Computed values

polar orthorhombic HfO2 (space group Pca2_1) with 3.12% of the cations replaced by Y and 3.12% by P, stress-free, one quasi-random Hf30YPO64 cell, single domain, axis 1 the long one and 3 along the polarization as counted from fluorite by PBEsol (remark: not checked against measurements) -> piezoelectric constant e33 -1.15 C/m², piezoelectric constant e31 -1.65 C/m², piezoelectric constant e32 -1.41 C/m², piezoelectric constant e15 -0.19 C/m², piezoelectric constant e24 0.68 C/m²